According to ωB97X-D3(BJ), gaseous LaCl3(thf) (name: trichloro(tetrahydrofuran)lanthanum) has a charge on the La atom from Hirshfeld population analysis (HPA) of 0.74 e, a partial charge per Cl atom (Hirshfeld) of -0.35 e and a Hirshfeld fragment charge, THF of 0.32 e.